{"compound": "monoclinic HfO2", "space_group": "P21/c", "system": "interstitial O, charge +1, spin 1/2, about C1 symmetry, nucleus: O with 3 Hf at 2.05 to 2.13 Å and 1 O at 2.30 Å, 2.3 Å from the atom with the most spin", "method": "HSE06 hybrid DFT", "atomic p spin population ρ_p (PAW sphere) [electrons]": 0.087}
{"compound": "α-Al2O3", "system": "complex of an Al-site vacancy and C replacing Al, charge +2, spin 2, about C1 symmetry, nucleus: O with 4 Al at 1.86 to 2.06 Å, 2.41 Å from the atom with the most spin", "method": "HSE06 hybrid DFT", "remark": "the ground state is unsure", "atomic p spin population ρ_p (PAW sphere) [electrons]": 0.148}
{"compound": "InGaZnO4", "space_group": "P2/m", "system": "Sn on Ga's site next to a vacancy of Ga, Ga and Zn ordered in rows, charge -1, spin 1/2, about C1 symmetry, nucleus: O with 3 In at 2.09 to 2.11 Å, 3.17 Å from the atom with the most spin", "method": "HSE06 hybrid DFT", "remark": "this charge is never the stable one", "atomic p spin population ρ_p (PAW sphere) [electrons]": 0.023}
{"compound": "alpha-quartz SiO2", "space_group": "P3_221", "system": "Se replacing O, charge +1, spin 1/2, about C1 symmetry, nucleus: O with 2 Si at 1.60 to 1.63 Å, 2.96 Å from the atom with the most spin", "method": "HSE06 hybrid DFT", "atomic p spin population ρ_p (PAW sphere) [electrons]": 0.018}